Computed values

PET-OMat-S+D3(BJ) (machine-learned potential) predicts that a neutral S vacancy defect (Vac_{S}) (next to 4 Cd) in Cd3 S2 Se4 Zn3 (No. 156) (48-atom supercell, referenced to the pure elements) has an energy of formation of 2.63 eV.

BEEF-vdW predicts that In on the Pd site (In_{Pd}) (next to 4 Cu, 7 Pd and 3 Ti) in Cu4 Pd7 Ti1 (No. 164) (3.57% In doping) has a D(E) averaged from about 0.4 eV below to about 0.4 eV above E_F of 0.637 states/eV per atom.

DFT-PBEsol predicts that Na on the Ca site (Na_{Ca}) (14-fold site) in Au3 Ca2 In2 Pd1 (No. 156) (on 1 of 8 sublattice sites) has a D(E) averaged from about 0.4 eV below to about 0.4 eV above E_F of 0.432 states/eV per atom.

hybrid DFT (HSE06) gives the (100) surface plane of Cl4 H1 Na5 (No. 139) (film thickness 5.9 Å) an E_surf of 0.34 J/m2.

hybrid DFT (HSE06) predicts that a neutral O self-interstitial (O_{i}) in Fe2 Nb1 O9 Sr3 (No. 164) (45-atom supercell, referenced to the pure elements) (remark: doubtful: it includes the strain energy of another functional's geometry) has an energy of formation of 1.58 eV.

DFT (r2SCAN) predicts that Sc on the Hf site (Sc_{Hf}) (8-fold site) in Ge3 Hf5 (No. 193) (on 1 of 20 sublattice sites) has a D(E) averaged from about 0.4 eV below to about 0.4 eV above E_F of 0.466 states/eV per atom.

HSE12s gives O2 Te1 U2 (No. 139) a largest atomic spin magnetic moment of 2.060 μ_B.

TASK gives the (10-11) surface plane of F6 Li2 Te1 (No. 162) (film thickness 9.6 Å) a calculated band gap of 5.21 eV.